Computed values

hexagonal AlN (aluminum nitride) (P63mc, #186), wurtzite phase, tensile loading along [2-1-10] at a fixed pressure of −2 GPa, remaining stresses relaxed, stress and strain measured from the hydrostatically loaded crystal / r2SCAN / true stress at 15% elongation: 35.6 GPa / true stress at 17.5% elongation: 37.9 GPa / true stress at 18.2% elongation: 37.9 GPa / true stress at 18.8% elongation: 37.6 GPa